r2SCAN+U run on CrTa16Mo7O48 in P1, triclinic finished: volume per atom = 11.9 Å³ per atom
DFT (r2SCAN) run on K3CuF6 in P21/c, monoclinic finished: shear modulus μ = 15 GPa, tensile modulus = 40 GPa
HSE06 with spin-orbit coupling where it matters, averaged at 300 K, over all directions run on stannite-type Cu2HgGeS4 finished: average effective mass of holes with the HSE06 hybrid functional = 0.74 mₑ
r2SCAN+rVV10 run on SrY3O5 in Cmcm, orthorhombic finished: E_surf for the lowest-energy termination of the most easily formed face = 0.90 J/m²
a learned potential, on a structure that the potential relaxed and DFT didn't run on Cu2VO4 in Fddd finished: MLIP-relaxed volume (no DFT relaxation) = 11.79 Å³ per atom, MLIP formation energy (MLIP-relaxed structure, no DFT relaxation) = -1.458 eV atom⁻¹, ML-potential decomposition energy (negative if stable, structure relaxed by the potential and not by DFT) = 70 meV per atom
r2SCAN+rVV10 run on Na17CaMg18IrBi17 in P4mm finished: ΔH_f = -0.48 eV atom⁻¹
DFT (r2SCAN) run on HfCu6Zn2Ga4 in Immm, orthorhombic, (0 0 1) slab (remark: on the HfCu2Ga2 side of (001), N next to Hf, H to Cu and Hf) finished: E_a(NH3* dissociation, r2SCAN) = 0.92 eV, TS energy for NH3 bond scission calculated with the r2SCAN meta-GGA = -0.41 eV
r2SCAN+rVV10 run on SrPH in R3m, rhombohedral finished: ΔH_f = -0.91 eV atom⁻¹
DFT (r2SCAN) run on Ni2ZrSi in P63/mmc, hexagonal (remark: the magnetic order is undecided) finished: total magnetic moment per atom = 0.06 μ_B/atom
r2SCAN+rVV10 run on CsTi3O6 in Immm (remark: the magnetic order is undecided) finished: max. atomic moment = 0.25 Bohr magnetons, μ_0M_s = 0.08 T, energy change from FM to the most stable non-FM ordering = 0.0 meV per magnetic atom
DFT (r2SCAN) run on Pt2CuGa in I4/mmm, tetragonal finished: ρ = 15.61 g cm⁻³, energy above the lowest-energy combination of other phases = -29 meV per atom, E_coh = 5.03 eV atom⁻¹, electronic density of states at the Fermi level N(E_F) = 0.24 per eV per atom
HSE06+D3 run on SiC in P63mc finished: calculated energy gap = 3.29 eV; vs experimental value: SiC (4H, P63mc): band gap 3.23 eV (300 K)
DFT (r2SCAN) run on CsCuS4 in P212121, (001) surface finished: ionization energy = 3.90 eV
DFT (r2SCAN) run on Sr3VO5 in P4212, tetragonal (remark: the magnetic order is undecided) finished: total magnetic moment per atom = 0.11 μ_B/atom
DFT (r2SCAN) run on BaLaHf2N4 in P4mm, tetragonal finished: shear modulus μ = 35 GPa, tensile modulus = 97 GPa
DFT (r2SCAN) run on ErPt in Pm-3m finished: volume per atom = 20.3 Å³ per atom
DFT (r2SCAN) run on Ru3OsGeSi3 in P21, monoclinic finished: calculated energy gap = 0.26 eV
r2SCAN+rVV10 run on Ra2InSb2F in P-4m2 finished: total magnetic moment per atom = 0.00 μ_B/atom
DFT (r2SCAN) run on Ta2O5 in C2/m, (100) surface finished: E_surf = 0.83 J/m²
hybrid DFT (HSE06) run on Ba2InSb2F in P42/mcm finished: calculated energy gap = 1.50 eV
DFT (r2SCAN) run on Na2MgO2 in Immm, (013) surface finished: E_surf = 0.57 J/m²
r2SCAN+rVV10 run on Mg9Sb2AsN3 in P4/mmm, tetragonal finished: ΔH_f = -0.82 eV atom⁻¹
DFT (r2SCAN) run on BeCN2 in I-4m2 finished: ΔH_f = -0.54 eV atom⁻¹
DFT (r2SCAN) run on CoB in Pnma, (210) surface (remark: on (210), next to B and Co) finished: r2SCAN final-state (FS) energy of NH3 split into neighbouring adsorbates = -1.22 eV
DFT (r2SCAN) run on Hf4Ge2N3 in P-3m1, trigonal finished: ΔH_f = -1.17 eV atom⁻¹
hybrid DFT (HSE06) run on Sr12Bi11Cu12CmS36 in Pm, monoclinic finished: calculated energy gap = 2.22 eV
r2SCAN+rVV10 run on TlAl3V4O16 in R-3, (0001) surface finished: semilocal IP = 8.72 eV, depth of the conduction band minimum below the vacuum level in semilocal DFT = 6.21 eV
HSE06+D3 run on ZnGa2S4 in Pnma, orthorhombic finished: total magnetic moment per atom = 0.00 μ_B/atom
DFT (r2SCAN) run on BeRe3N6 in Cmc21 finished: ΔH_f = -0.16 eV atom⁻¹
DFT (r2SCAN) run on CsY2Au7 in R-3m, rhombohedral finished: total magnetic moment per atom = 0.00 μ_B/atom
DFT (r2SCAN) run on Li4Ca4Si2S5 in P-3m1, trigonal, neutral S vacancy, S-rich limit finished: E_f = 5.23 eV
r2SCAN+rVV10 run on LuInS2 in R-3m, rhombohedral finished: bulk modulus B = 51 GPa